DFT results

We ran r2SCAN on Tl2CuVSe4 (C2) and found that its electronic permittivity by r2SCAN is 9.00.

We ran r2SCAN+rVV10 on the (110) surface plane of chalcopyrite AgGaS2 and found that its semilocal ionisation energy is 6.06 eV and its semilocal electron affinity is 4.42 eV.

When hexagonal Sb2Te (P-3m1, No. 164) is calculated with r2SCAN+rVV10, the density is 6.46 g/cm³, the cohesive energy is 2.77 eV/atom and the states at Fermi level is 0.05 per eV per atom.

When Pt3Si (I-4, No. 82) is calculated with r2SCAN, the energy of formation is -0.47 eV/atom. Measurements on Pt3Si (phase not stated) find a formation enthalpy of -211 kJ/mol (298 K).